WC gives BaCaHf2O6 (P4/mmm) a calculated minimum direct band gap of 3.537 eV.

HSE06@PBE gives Ba2LaAg5S6 (C2/m) (+2.4% biaxial strain in the (001) plane, other dimensions held) a calculated minimum direct band gap of 2.589 eV.